Calculated properties

When a single Sb adatom on Rh(110) is calculated with transition-state theory on r2SCAN+rVV10 with PBEsol's prefactor (remark: this method missed its lab check on barriers; the slab's magnetism may be an artefact), the hopping rate per path in the easiest direction at 25 °C is 900 s⁻¹, the hopping rate per path in the easiest direction at 100 °C is 65000 s⁻¹, the hopping rate per path in the easiest direction at 250 °C is 8.7e+06 s⁻¹ and the hopping rate per path in the easiest direction at 400 °C is 1.3e+08 s⁻¹.

We ran transition-state theory on PBEsol on Ta/Al(111) (single adatom, 1.5% biaxial compression) (remark: not checked against measurements; the prefactor is assumed, and may be tenfold off) and found that its hopping rate per path in the easiest direction at 25 °C is 5.9e+09 s⁻¹, its hopping rate per path in the easiest direction at 100 °C is 3e+10 s⁻¹, its hopping rate per path in the easiest direction at 250 °C is 2.1e+11 s⁻¹ and its hopping rate per path in the easiest direction at 400 °C is 6.4e+11 s⁻¹.

We ran transition-state theory on PBEsol with r2SCAN+rVV10's prefactor on a single Au atom adsorbed on the Cu(100) surface at a biaxial tensile strain of 1.5% (remark: not checked against measurements) and found that its hopping rate per path in the easiest direction at 25 °C is 23 s⁻¹, its hopping rate per path in the easiest direction at 100 °C is 3600 s⁻¹, its hopping rate per path in the easiest direction at 250 °C is 1.2e+06 s⁻¹ and its hopping rate per path in the easiest direction at 400 °C is 2.9e+07 s⁻¹.

When a single Na adatom on Hf(0001) is calculated with transition-state theory on r2SCAN+rVV10 with PBEsol's prefactor (remark: this method missed its lab check on barriers; the program warned about an electronic state; the slab's magnetism may be an artefact; only a scale, as the barrier is under 3 kT), the hopping rate per path in the easiest direction at 25 °C is 3.6e+11 s⁻¹, the hopping rate per path in the easiest direction at 100 °C is 4.4e+11 s⁻¹, the hopping rate per path in the easiest direction at 250 °C is 5.6e+11 s⁻¹ and the hopping rate per path in the easiest direction at 400 °C is 6.4e+11 s⁻¹.

We ran transition-state theory on r2SCAN+rVV10 on a single Ni atom adsorbed on the Ag(111) surface at a biaxial tensile strain of 1.5% (remark: not checked against measurements; only a scale, as the barrier is under 3 kT) and found that its hopping rate per path in the easiest direction at 25 °C is 1.1e+11 s⁻¹, its hopping rate per path in the easiest direction at 100 °C is 2e+11 s⁻¹, its hopping rate per path in the easiest direction at 250 °C is 4e+11 s⁻¹ and its hopping rate per path in the easiest direction at 400 °C is 5.7e+11 s⁻¹.

We ran transition-state theory on PBEsol with r2SCAN+rVV10's prefactor on Mn/Mo(110) (single adatom, 3% biaxial compression) (remark: not checked against measurements) and found that its hopping rate per path in the easiest direction at 25 °C is 2.1e+07 s⁻¹, its hopping rate per path in the easiest direction at 100 °C is 2.1e+08 s⁻¹, its hopping rate per path in the easiest direction at 250 °C is 3e+09 s⁻¹ and its hopping rate per path in the easiest direction at 400 °C is 1.3e+10 s⁻¹.

When a single Pt atom adsorbed on the Au(111) surface at a biaxial tensile strain of 1.5% is calculated with transition-state theory on RPBE with r2SCAN+rVV10's prefactor (remark: not checked against measurements), the hopping rate per path in the easiest direction at 25 °C is 3.3e+09 s⁻¹, the hopping rate per path in the easiest direction at 100 °C is 1.2e+10 s⁻¹ and the hopping rate per path in the easiest direction at 250 °C is 5.6e+10 s⁻¹.

When a lone Rh ad-atom on Os(0001) is calculated with transition-state theory on PBEsol with r2SCAN+rVV10's prefactor (remark: the same calculation in r2SCAN+rVV10 missed its lab check on barriers), the hopping rate per path in the easiest direction at 25 °C is 16000 s⁻¹, the hopping rate per path in the easiest direction at 100 °C is 760000 s⁻¹, the hopping rate per path in the easiest direction at 250 °C is 6.3e+07 s⁻¹ and the hopping rate per path in the easiest direction at 400 °C is 7.3e+08 s⁻¹.

When a lone Pd ad-atom on Ta(100) is calculated with transition-state theory on r2SCAN+rVV10 (remark: this method missed its lab check on barriers), the hopping rate per path in the easiest direction at 25 °C is 8.3e-09 s⁻¹, the hopping rate per path in the easiest direction at 100 °C is 0.00011 s⁻¹, the hopping rate per path in the easiest direction at 250 °C is 5.3 s⁻¹ and the hopping rate per path in the easiest direction at 400 °C is 2100 s⁻¹.

We ran transition-state theory on RPBE with r2SCAN+rVV10's prefactor on a lone Sn ad-atom on Pt(100) (remark: the same calculation in r2SCAN+rVV10 missed its lab check on barriers) and found that its hopping rate per path in the easiest direction at 25 °C is 1.7 s⁻¹, its hopping rate per path in the easiest direction at 100 °C is 490 s⁻¹, its hopping rate per path in the easiest direction at 250 °C is 300000 s⁻¹ and its hopping rate per path in the easiest direction at 400 °C is 1.1e+07 s⁻¹.

When an adsorbed Na monomer on the p(2×2) buckled-dimer phase of clean Si(100) is calculated with transition-state theory on r2SCAN+rVV10 (remark: this method missed its lab check on barriers; probably depends on the cell's size; the prefactor is assumed, and may be tenfold off; only a scale, as the barrier is under 3 kT), the hopping rate per path in the easiest direction at 400 °C is 9.9e+10 s⁻¹.

We ran transition-state theory on r2SCAN+rVV10 on an isolated Co adatom on single-layer MoSe₂ (remark: this method missed its lab check on barriers; assumes that the spin changes freely along the path) and found that its hopping rate per path in the easiest direction at 25 °C is 130 s⁻¹, its hopping rate per path in the easiest direction at 100 °C is 25000 s⁻¹, its hopping rate per path in the easiest direction at 250 °C is 1.1e+07 s⁻¹ and its hopping rate per path in the easiest direction at 400 °C is 3.1e+08 s⁻¹.